Simulation summary

At the DFT-r2SCAN level, Zn8GaAl2 intermetallic (space group C2/m) shows a density of states at the Fermi level of 0.28 per eV per atom.

At the DFT-r2SCAN level, CaMg4Ag5 intermetallic (space group P4/mmm) shows a density of states at the Fermi level of 0.35 per eV per atom.

According to DFT-r2SCAN, YV2Fe10 intermetallic (space group Immm) has a density of states at the Fermi level of 0.53 per eV per atom.

At the DFT-r2SCAN level, Co2Zr4AsP (space group Pm) shows a density of states at the Fermi level of 0.65 per eV per atom.

At the DFT-r2SCAN level, Co2InGa (space group P4/mmm) shows a density of states at the Fermi level of 0.43 per eV per atom.

According to DFT-r2SCAN, LaNiCuIn2 intermetallic (space group P4/nmm) has a density of states at the Fermi level of 0.68 per eV per atom.

According to DFT-r2SCAN, the scandium zinc germanide ScZnGe2 (space group I4/mmm) has a density of states at the Fermi level of 0.29 per eV per atom.

At the DFT-r2SCAN level, YbNi5Si3 (space group Pnma) shows a density of states at the Fermi level of 0.80 per eV per atom.

At the DFT-r2SCAN level, Zr4MnGa3 (space group Pmm2) shows a density of states at the Fermi level of 0.60 per eV per atom.

According to DFT-r2SCAN, Y5Ag2Ga2 (space group Cmce) has a density of states at the Fermi level of 0.74 per eV per atom.

At the DFT-r2SCAN level, Ba2In2Ge (space group C2/m) shows a density of states at the Fermi level of 0.42 per eV per atom.

At the DFT-r2SCAN level, YScRuPt intermetallic (space group P4mm) shows a density of states at the Fermi level of 0.25 per eV per atom.